DFT results

Compound, Space group, Functional, Remark, Result, experiment
1T'-TaTe2, C2/m, r²SCAN+rVV10, -, density 9.04 g/cm³; energy above competing phases -41 meV/atom; cohesive energy 4.88 eV/atom; states at Fermi level 0.34 per eV per atom, density 9.4 g/cm³
DyCuGe2, Cmcm, r2SCAN meta-GGA, -, energy of formation -0.56 eV/atom, -
MgHg3In2, P-6m2, r2SCAN meta-GGA, -, density 9.75 g/cm³; energy above competing phases 46 meV/atom; cohesive energy 1.36 eV/atom; states at Fermi level 0.36 per eV per atom, -
GdRe4Si2, P42/mnm, r2SCAN meta-GGA, the magnetic order is undecided, largest atomic moment 7.05 μB; magnetisation 0.00 T; size of the spin polarisation at Fermi level 0.0 %; lead of parallel spins over the best other order -1 meV per magnetic atom, -
Na2RhP, P4/nmm, r2SCAN meta-GGA, -, density 3.20 g/cm³; energy above competing phases 41 meV/atom; cohesive energy 3.26 eV/atom; states at Fermi level 0.37 per eV per atom, -
Co3H, Immm, r2SCAN meta-GGA, -, energy of formation 0.09 eV/atom, -
Li2ZrTeO6, R3, r2SCAN meta-GGA, -, electronic permittivity by r2SCAN 3.97, -
trilithium arsenide, P63/mmc, AFQMC on cohesion (against r²SCAN), -, correction by AFQMC to the cohesive energy 0.07 eV per atom, -